DFT results

1. low-density a-InGaZnO$_{4}$ (ρ = 5.53 g/cm³), In atom (neighbours O at 2.09, 2.17, 2.20 and 2.21 Å; nearest metal Zn at 2.85 Å; 1.83 Å from the defect) with the most spin in its sphere at an O vacancy holding one H (charge 0; as H on metal; the missing O was bonded to 3 In and 1 Zn; nearest metals In at 1.8 Å, Zn at 2.2 Å, In at 2.5 Å, In at 2.7 Å and In at 2.8 Å): r2SCAN (remark: not checked against measurements; a learned potential made the glass; it may ionize in a larger cell; this method's Ga and In couplings were 30 to 70% too small in two measured radicals; the isotropic part lacks core polarization; this form is never the stable one in HSE06) isotropic ¹¹⁵In hyperfine coupling 2523 MHz, principal ¹¹⁵In hyperfine value (smallest in size) 2441 MHz, principal ¹¹⁵In hyperfine value (middle in size) 2446 MHz, principal ¹¹⁵In hyperfine value (largest in size) 2682 MHz